Computed values

Within r²SCAN, NbPdBi (I4/mmm) is found to have a resistivity times mean free path along worst axis of 32.9 ×10⁻¹⁶ Ω m².
Within r²SCAN, Ir2Zn3Ga (C2/c) is found to have a resistivity times mean free path along worst axis of 21.1 ×10⁻¹⁶ Ω m².
orthorhombic Ti₅Rh (Cmmm, no. 65) was studied in r²SCAN, where its resistivity times mean free path along worst axis equals 20.5 ×10⁻¹⁶ Ω m².
Within r²SCAN, rhombohedral Mg₂Zr₂Rh₃ (R3̄m, no. 166) is found to have a resistivity times mean free path along worst axis of 22.5 ×10⁻¹⁶ Ω m².
Ca2MnSi2 (C2/m) was studied in r²SCAN, where its resistivity times mean free path along worst axis equals 180 ×10⁻¹⁶ Ω m².
Within r²SCAN, orthorhombic LaRh₂Ga (Pmmn, no. 59) is found to have a resistivity times mean free path along worst axis of 37.1 ×10⁻¹⁶ Ω m².
monoclinic PdPtSi₂ (P2₁/m, no. 11) was studied in r²SCAN, where its resistivity times mean free path along worst axis equals 20.3 ×10⁻¹⁶ Ω m².
tetragonal HfRh₄Zn₂Al (P4/mmm, no. 123) was studied in r²SCAN, where its resistivity times mean free path along worst axis equals 21.9 ×10⁻¹⁶ Ω m².
Within r²SCAN, orthorhombic ordered Ba₀.₃Sr₀.₇ (Amm2, no. 38) is found to have a resistivity times mean free path along worst axis of 169 ×10⁻¹⁶ Ω m².
Within r²SCAN, monoclinic AuAs₄ (P2₁/c, no. 14) is found to have a resistivity times mean free path along worst axis of 40.3 ×10⁻¹⁶ Ω m².
tetragonal Ba₄Ag (I4/m, no. 87) was studied in r²SCAN, where its resistivity times mean free path along worst axis equals 78.3 ×10⁻¹⁶ Ω m².
Within r²SCAN, hexagonal Ti₃SnB (P6₃/mmc, no. 194) is found to have a resistivity times mean free path along worst axis of 31.5 ×10⁻¹⁶ Ω m².
tetragonal Ag₂ZrSn (P4/mmm, no. 123) was studied in r²SCAN, where its resistivity times mean free path along worst axis equals 35.5 ×10⁻¹⁶ Ω m².
tetragonal ordered SrPd₂As₀.₅P₁.₅ (P4̄m2, no. 115) was studied in r²SCAN, where its resistivity times mean free path along worst axis equals 45.9 ×10⁻¹⁶ Ω m².
tetragonal MgPd₁₄Sb (P4/mmm, no. 123) was studied in r²SCAN, where its resistivity times mean free path along worst axis equals 12.2 ×10⁻¹⁶ Ω m².
orthorhombic La₇Ni₂Te₂ (Imm2, no. 44) was studied in r²SCAN, where its resistivity times mean free path along worst axis equals 58.2 ×10⁻¹⁶ Ω m² and its spin polarisation of current equals 1 %.
Within r²SCAN, tetragonal V₂CrMn (P4/mmm, no. 123) is found to have a resistivity times mean free path along worst axis of 10.3 ×10⁻¹⁶ Ω m² and a spin polarisation of current of -39 %.
Within r²SCAN, orthorhombic BaRuN₃ (Cmcm, no. 63) is found to have a resistivity times mean free path along worst axis of 188 ×10⁻¹⁶ Ω m².
Within r²SCAN, orthorhombic Sr₈Rh₃Ag₂ (Cmmm, no. 65) is found to have a resistivity times mean free path along worst axis of 64.7 ×10⁻¹⁶ Ω m².
Within r²SCAN, tetragonal NbCuSi (P4/nmm, no. 129) is found to have a resistivity times mean free path along worst axis of 43.2 ×10⁻¹⁶ Ω m².
Within r2SCAN+rVV10, AgBi2SnSe5 (Cmc21) is found to have a resistivity times mean free path along worst axis of 156 ×10⁻¹⁶ Ω m².
tetragonal V₂CrPt₉ (P4/mmm, no. 123) was studied in r²SCAN, where its resistivity times mean free path along worst axis equals 16.6 ×10⁻¹⁶ Ω m² and its spin polarisation of current equals 17 %.
Within r2SCAN+rVV10, orthorhombic LaInSnBi (Pmmm, no. 47) is found to have a resistivity times mean free path along worst axis of 17.1 ×10⁻¹⁶ Ω m².
Mg14GaAl (P-6m2) was studied in r²SCAN, where its resistivity times mean free path along worst axis equals 13.9 ×10⁻¹⁶ Ω m².
CrMn2Rh9 (P4/mmm) was studied in r²SCAN, where its resistivity times mean free path along worst axis equals 17.0 ×10⁻¹⁶ Ω m² and its spin polarisation of current equals -7 %.
SrYGa3 (Cmcm) was studied in r²SCAN, where its resistivity times mean free path along worst axis equals 62.6 ×10⁻¹⁶ Ω m².
Within r2SCAN+rVV10, K3As2Te4 (C2/c) is found to have a resistivity times mean free path along worst axis of 358 ×10⁻¹⁶ Ω m².
tetragonal V₃B₂ (P4/mbm, no. 127) was studied in r²SCAN, where its resistivity times mean free path along worst axis equals 16.7 ×10⁻¹⁶ Ω m².
Within r²SCAN, orthorhombic LaIrPd (Imma, no. 74) is found to have a resistivity times mean free path along worst axis of 19.5 ×10⁻¹⁶ Ω m².
monoclinic FeP₂O₇ (P2₁/m, no. 11) was studied in r2SCAN+U, where its resistivity times mean free path along worst axis equals 199 ×10⁻¹⁶ Ω m² and its spin polarisation of current equals -100 %.
Within r²SCAN, tetragonal V₂CoGa (P4/mmm, no. 123) is found to have a resistivity times mean free path along worst axis of 12.5 ×10⁻¹⁶ Ω m².
Within r²SCAN, tetragonal Zr₃Mn (P4/mmm, no. 123) is found to have a resistivity times mean free path along worst axis of 25.7 ×10⁻¹⁶ Ω m².